DFT results

Formula & Space group & Case & Theory & Remark & Result \\
\hline
monoclinic hafnium oxide & - & substitutional Sc on the Hf site neighboring interstitial Cu (Sc$_\text{Hf}$–Cu$_\text{i}$), net spin 1 μB at charge +1 and 0 μB at charge 0 & r²SCAN & this method missed its lab check & transition level above valence band (+1/0) 2.09 eV; transition level below conduction band (+1/0) 2.50 eV \\
monoclinic zirconia & P2$_{1}$/c & substitutional La on the Zr site (La$_\text{Zr}$), net spin 2 μB at charge +1 and 1 μB at charge 0 & DD-r²SCAN & the same atoms are lower as another defect; the host itself traps this carrier about as well & transition level above valence band (+1/0) 0.75 eV; transition level below conduction band (+1/0) 5.26 eV \\
InGaZnO4 & P2/m & N on O's site next to a vacancy of Zn, with its cations ordered, on the O site with 2 Ga + 2 Zn neighbours at a mean 1.99 Å, net spin 1 μB at charge +2 and 2 μB at charge +1, in a metastable form at charge +2 & HSE06 & the same atoms are lower as another defect & transition level above valence band (+2/+1) 1.27 eV; transition level below conduction band (+2/+1) 1.75 eV \\
Mg$_{3}$CdTe$_{4}$ & P-43m & substitutional Sc on the Cd site (Sc$_\text{Cd}$), an ordered alloy & DD-RSH-CAM & spin-orbit coupling matters here, and is left out; less sure for a partly filled d or f shell; this method missed its lab check & transition level above valence band (+1/0) 2.43 eV; transition level below conduction band (+1/0) 0.93 eV \\
c-boron nitride & - & substitutional C on the N site neighboring substitutional Si on the B site (C$_\text{N}$–Si$_\text{B}$), in its lowest form at each charge & HSE06 & one charge would lose its carrier to a band; not checked against measurements & transition level above valence band (+1/0) 0.00 eV; pressure coefficient of the transition level's height above the valence band (+1/0) 1 meV/GPa; pressure coefficient of the transition level's depth below the conduction band (+1/0) 3 meV/GPa \\
gallium antimonide & - & substitutional Ir on the Ga site (Ir$_\text{Ga}$) & DD-RSH-CAM & an unsure finite-size correction; spin-orbit coupling matters here, and is left out; less sure for a partly filled d or f shell & transition level above valence band (0/-1) 0.58 eV; transition level below conduction band (0/-1) 0.43 eV \\
GaAl$_{7}$N$_{8}$ & Cm & substitutional Au on the Al site (Au$_\text{Al}$), an ordered alloy, on the 2a site with 4 N neighbours at a mean 1.90 Å & r²SCAN with HSE06 band edges & spin-orbit coupling matters here, and is left out; less sure for a partly filled d or f shell; the host's gap may be too narrow & transition level above valence band (+1/0) 1.29 eV; transition level below conduction band (+1/0) 3.94 eV; transition level above valence band (0/-1) 2.14 eV; transition level below conduction band (0/-1) 3.09 eV; transition level above valence band (-1/-2) 2.90 eV; transition level below conduction band (-1/-2) 2.33 eV \\
1T-hafnium disulfide & - & substitutional C on the Hf site (C$_\text{Hf}$) & DD-RSH-CAM & - & transition level above valence band (+2/0) 0.56 eV; transition level below conduction band (+2/0) 1.51 eV \\
PbZrO3 & Pbam & Mg on Pb's site, on the 4g site with 4 O neighbours at a mean 2.50 Å & DD-RSH-CAM & the carriers may be the host's own & transition level above valence band (+2/0) 0.72 eV; transition level below conduction band (0/-2) 0.67 eV \\
InAl$_{7}$N$_{8}$ & Cm & substitutional Pb on the Al site (Pb$_\text{Al}$), an ordered alloy, on the 2a site with 4 N neighbours at a mean 1.91 Å & DD-RSH-CAM & spin-orbit coupling matters here, and is left out; a charge may not be stable; this method missed its lab check & transition level above valence band (+1/0) 3.58 eV; transition level below conduction band (+1/0) 1.63 eV; transition level above valence band (0/-1) 3.82 eV; transition level below conduction band (0/-1) 1.40 eV \\
monoclinic gallium oxide & - & substitutional Be on the Ga site neighboring an O monovacancy (Be$_\text{Ga}$–V$_\text{O}$), on the Ga site with 6 O neighbours at a mean 2.00 Å and the O site with 3 Ga neighbours at a mean 1.87 Å, net spin 1 μB at charge 0 and 0 μB at charge -1, in a metastable form at charge 0 & HSE06 & one charge is never the lowest (negative U) & transition level above valence band (0/-1) 2.36 eV; transition level below conduction band (0/-1) 1.85 eV \\
luzonite-type Ga$_{3}$AlAs$_{4}$ & - & substitutional Pt on the Ga site (Pt$_\text{Ga}$), an ordered alloy & r²SCAN with HSE06 band edges & spin-orbit coupling matters here, and is left out; less sure for a partly filled d or f shell; a charge may not be stable; may be too deep & transition level above valence band (+2/+1) 0.05 eV; transition level below conduction band (+2/+1) 1.62 eV \\